Computed values

According to r²SCAN+rVV10, the band of the bend of OH bonded to Si (6 modes per cell) at the reacting site before the step O-H* + HfCl4 → O-HfCl3* + HCl on α-quartz SiO2(10-10) with a vicinal OH density of 7.6 per nm² (cell area 1.3 nm²) (remark: such values missed their lab check in r2SCAN+rVV10) has an intensity-weighted ⟨ν̃_harm⟩ of 1026 cm-1 and a harmonic frequency with H replaced by D of 786 cm-1.